{"formula": "C₂H₆ adsorbed on a freestanding graphene sheet", "case": "molecularly adsorbed at 0.77 per nm²", "xc": "r²SCAN+rVV10", "smallest interatomic distance between non-bonded adsorbate H and surface C atoms [Å]": 2.92, "largest-magnitude change in C-H bond length on adsorption (signed) [Å]": 0.001, "largest-magnitude change in C-C bond length on adsorption (signed) [Å]": 0.000}